ordered Cs₀.₅Na₀.₅MgAs₀.₅P₀.₅ [Imm2] by MS2 (remark: doubtful: it includes the strain energy of another functional's geometry) => ΔH_mix relative to CsNaMg₂P₂ (P4mm) and CsNaMg₂As₂ (P4mm) 1.353 meV atom⁻¹
Cs2Na2Mg4AsP3 [I4mm] by MS2 (remark: doubtful: it includes the strain energy of another functional's geometry) => ΔH_mix relative to CsNaMg₂P₂ (P4mm) and CsNaMg₂As₂ (P4mm) -4.226 meV atom⁻¹